Calculated properties

According to r²SCAN+rVV10, the reaction PHC(CH3)3* → PH2* + CH2C(CH3)2(g) (β-hydride elimination; the group's β H atom goes to the P atom that bore the alkyl) at the two atoms of one dimer (Ge-PHC(CH3)3 and Ge-H) on otherwise H-terminated Ge(001)-(2×1) (2.56 nm² slab cell) (remark: its electronic state is in doubt) has a zero-point correction to the activation barrier of -0.17 eV.

At the r²SCAN+rVV10 level, the reaction O-H* + Ti(NMe2)4 → O-Ti(NMe2)3* + HNMe2 (first ligand exchange) on monoclinic ZrO2(-111) with a hydroxylated surface: terminal OH 2.3 nm⁻², bridging OH 2.3 nm⁻², H2O 2.3 nm⁻² (1.33 nm² slab cell) shows a zero-point correction to the activation barrier (from the adsorbed state) of -0.10 eV, a zero-point correction to the transition-state energy (relative to the separated reactants) of -0.08 eV, a zero-point correction to the adsorption energy before reaction of 0.02 eV and a zero-point correction to the reaction energy (from the separated reactants to the separated products) of 0.00 eV.

According to r²SCAN+rVV10, the reaction O-GaMe2* + H2O2 → O-GaMe(OMe)* + H2O (oxidant's insertion; following O-H* + GaMe3 → O-GaMe2* + CH4; the grafted Ga is bonded to one O and one OH of the surface) on hydroxylated (010) surface of β-Ga2O3 with terminal and bridging OH densities of 5.8 and 5.8 nm⁻², respectively (1.37 nm² slab cell) has a zero-point correction to the activation barrier (from the adsorbed state) of -0.05 eV, a zero-point correction to the transition-state energy (relative to the separated reactants) of 0.01 eV, a zero-point correction to the adsorption energy before reaction of 0.06 eV and a zero-point correction to the reaction energy (from the separated reactants to the separated products) of 0.03 eV.

According to r²SCAN+rVV10, the reaction O-GaEt2* + H → O-GaEt(CH2CH2)* + H2 (hydrogen abstraction by a radical; following O-H* + GaEt3 → O-GaEt2* + C2H6; the grafted Ga is bonded to one O and one OH of the surface) on α-cristobalite SiO2(101) with 4.9 single silanols per nm² (1.63 nm² cell) has a zero-point correction to the activation barrier (from the adsorbed state) of -0.07 eV, a zero-point correction to the transition-state energy (relative to the separated reactants) of -0.08 eV and a zero-point correction to the reaction energy (from the separated reactants to the separated products) of -0.12 eV.

At the r²SCAN+rVV10 level, the reaction GeH3SiH3(g) + H* → GeH3* + SiH4(g) (exchange with a surface group; the molecule's Ge atom gives one of its own H atoms to the leaving group, and takes the surface's) at a surface Si atom on 2×1-reconstructed silicon (001) surface passivated with hydrogen (periodic cell with a 2.36 nm² cross section) shows a zero-point correction to the activation barrier (from the adsorbed state) of -0.07 eV, a zero-point correction to the transition-state energy (relative to the separated reactants) of -0.04 eV, a zero-point correction to the adsorption energy before reaction of 0.03 eV and a zero-point correction to the reaction energy (from the separated reactants to the separated products) of -0.02 eV.

At the r²SCAN+rVV10 level, the reaction O-Al(NMe2)2* + H2O → O-Al(NMe2)(OH)* + HNMe2 (co-reactant's ligand exchange; following O-H* + Al(NMe2)3 → O-Al(NMe2)2* + HNMe2; the grafted Al is bonded to one O and one OH of the surface) on hydroxylated α-Al2O3 (0001) with a bridging OH density of 15.3 nm⁻² (periodic cell with a 1.37 nm² cross section) shows a zero-point correction to the activation barrier (from an intermediate) of -0.01 eV, a zero-point correction to the transition-state energy (relative to the separated reactants) of 0.07 eV, a zero-point correction to the adsorption energy before reaction of 0.08 eV and a zero-point correction to the reaction energy (from the separated reactants to the separated products) of 0.14 eV.

According to r²SCAN+rVV10, the etch step (*N)2Si(OH)2 + H2O(g) + H2O(g) → (*N)Si(OH)3 + *NH + H2O(g) (H2O breaking the Si-N back bond, with a second H2O as the proton's relay; once the site has reacted with 1 H2O; the site also has a dative bond to *NH2) on (0001) surface of β-Si3N4 terminated by OH (6.0 nm⁻²) and NH (6.0 nm⁻²) (periodic slab with a lateral area of 1.50 nm²) (remark: the saddle covers only part of the step; the surface is metastable, as it has a lower form) has a zero-point correction to the activation barrier (from the adsorbed state) of -0.14 eV and a zero-point correction to the transition-state energy (relative to the separated reactants) of 0.09 eV.

According to r²SCAN+rVV10, the reaction O-H* + Ta(NMe2)5 → O-Ta(NMe2)4* + HNMe2 (first ligand exchange) on hydroxylated wurtzite ZnO(10-10), with 3.0 terminal OH, 3.0 bridging OH and 3.0 H2O per nm² (1.34 nm² cell) (remark: crowded by its periodic images) has a zero-point correction to the activation barrier (from the adsorbed state) of -0.08 eV and a zero-point correction to the transition-state energy (relative to the separated reactants) of -0.10 eV.

At the r²SCAN+rVV10 level, the etch step CHF3(g) → CF2 (near the surface, with no covalent bond to it) + F (on 1 Ti) + H (on 1 O), with the surface's Ti-O parted (CHF3 breaking its C-F bond) on adsorbate-free anatase TiO2(001) (lateral cell area of 1.28 nm²) (remark: other bonds change too; the saddle covers only a later part of the step; the surface is metastable, as it has a lower form) shows a zero-point correction to the activation barrier (from the adsorbed state) of -0.19 eV and a zero-point correction to the transition-state energy (relative to the separated reactants) of -0.15 eV.